DFT results

compound & space group & case & method & remark & result \\
\hline
CaSSeSr & R3m & neutral V_{Se}, 28-atom cell & hybrid DFT (HSE06) & - & calculated widest band gap in the vicinity of the Fermi level 2.310 eV; calculated energy gap between occupied and unoccupied states 0.710 eV \\
GeSc4Te3 & Cmmm & - & DFT (r2SCAN) & - & electronic density of states near the Fermi level (within about 0.4 eV) 0.496 states/eV per atom \\
Pd6ZnIn5 & C2/m & (010) surface, 20.5 Å film & BEEF-vdW & - & electronic density of states near the Fermi level (within about 0.2 eV) 0.375 states/eV per atom \\
IrBiSe & P21/c & (100) surface, 12.7 Å film & DFT (LDA) & doubtful: it includes the strain energy of another functional's geometry & surface energy σ 0.98 J/m2 \\
disodium cyanamide (Na2CN2) & C2/m & (100) surface, 9.5 Å film & rev-vdW-DF2 & - & electron affinity 2.11 eV \\
Ti4PdS8 & I-4m2 & - & DFT (PBEsol) & - & min. optical phonon freq. at Γ (imag. as negative) 101.3 cm^-1 \\
AsMgNaO4 & I-4 & Si_{As}, 1 in 5 & DFT (PBEsol) & - & calculated widest band gap in the vicinity of the Fermi level 3.628 eV; calculated energy gap between occupied and unoccupied states 0.000 eV \\
Cu2MoTi5 & I4/mmm & - & DFT (PBEsol) & - & single-crystal elastic constant C33 172.2 GPa; single-crystal elastic constant C44 65.79 GPa; polycrystalline Poisson's ratio ν (Hill average) 0.374; longitudinal acoustic velocity (polycrystalline average) 5.504 km/s; S-wave velocity of the polycrystalline material 2.472 km/s; elastic Debye temperature θD 337.5 K \\